[r2SCAN+rVV10] H₂ on fluorinated m-HfO₂(001) (7.6 bridging F/nm²), coverage 0.95 × 10¹⁴ cm⁻², molecular state (remark: one of several forms of this termination; the surface is metastable, as it has a lower form): shortest bond from adsorbate H to surface Hf = 2.46 Å, largest H-H bond length change upon adsorption = 0.013 Å